First-principles data

Experimentally, Fe (Im-3m) has a = 2.866 Å (bcc, ferrite phase in carbon steel). According to PBEsol, alpha-Fe has a lattice constant a of 2.788 Å.

At the r²SCAN level, Pb4CdSTe4 (space group P-1) shows a lattice constant a of 4.478 Å, a lattice constant b of 4.479 Å and a lattice constant c of 18.43 Å.

At the r²SCAN level, Ru substituting for Al in AlSb (space group F-43m) (1 in 16) shows a lattice constant a of 6.164 Å, a mean distance from the doped site to its 4 nearest neighbours of 2.576 Å and a change in volume per atom of -0.621 %.

At the r²SCAN level, Sr3InO (space group Pm-3m) shows a lattice constant a of 5.203 Å.

Measurements on Ag2ZnSnS4 (I-42m) find a = 5.786, c = 10.829 Å (pirquitasite, stannite type). According to r²SCAN, stannite Ag2ZnSnS4 has a lattice constant a of 5.484 Å and a lattice constant c of 12.20 Å.

At the r²SCAN level, Mg2NiO4 (space group Imma) shows a lattice constant a of 5.778 Å, a lattice constant b of 5.802 Å and a lattice constant c of 8.371 Å.

According to r²SCAN, the point defect Mo_Cu in anti-ReO3 Cu3N (on 1 of 24 sublattice sites) has a lattice constant a of 3.809 Å, a mean distance from the doped site to its 2 nearest neighbours of 1.973 Å and a change in volume per atom of 1.560 %.

According to HSE06, the point defect As_P in CoPO4 (space group Pnma) (12.5% As doping) (remark: not the ground state) has a lattice constant a of 9.646 Å, a lattice constant b of 5.899 Å, a lattice constant c of 4.839 Å, a mean distance from the doped site to its 4 nearest neighbours of 1.680 Å and a change in volume per atom of 1.056 %.

At the r²SCAN level, SrMg6Al2 (space group P4/mmm) shows a lattice constant a of 4.612 Å, a lattice constant c of 10.25 Å, a density of 2.188 g/cm³, a mean distance to the nearest neighbour of 2.933 Å and a mean distance from Al to its 5 nearest neighbours of 2.788 Å.

At the r²SCAN level, the point defect Cd_Re in ReSTe (space group F-43m) (on 1 of 16 sublattice sites) shows a lattice constant a of 10.24 Å, a mean distance from the doped site to its 3 nearest neighbours of 2.639 Å and a change in volume per atom of 2.960 %.

According to HSE06, Se substituting for Br (site 1 of 3) in NaGaBr4 (space group Pnma) (1 in 16) has a lattice constant a of 14.07 Å, a lattice constant b of 7.647 Å, a lattice constant c of 7.766 Å, a mean distance from the doped site to its nearest neighbour of 2.357 Å and a change in volume per atom of -0.549 %.

At the r²SCAN level, Hg substituting for In (site 1 of 2) in MgIn2Se4 (space group I-4) (1 in 10) shows a lattice constant a of 5.891 Å, a lattice constant c of 11.62 Å, a mean distance from the doped site to its 4 nearest neighbours of 2.661 Å and a change in volume per atom of -0.233 %.